Simulation summary

1. Ru (0001), bare, reaction Ru(EtCp)2 → C14H17Ru* + H* (by C-H scission; Ru(EtCp)2 = bis(ethylcyclopentadienyl)ruthenium) at a full inhibitor layer of diethyl sulfide (bound by Et2S → C2H5S* + C2H5*; 2.5 per nm²), 1.57 nm² supercell: rev-vdW-DF2//r²SCAN+rVV10 (remark: not checked against measurements; the inhibitors move aside, over an unknown barrier) reaction energy before product desorption, relative to the separated reactants 0.54 eV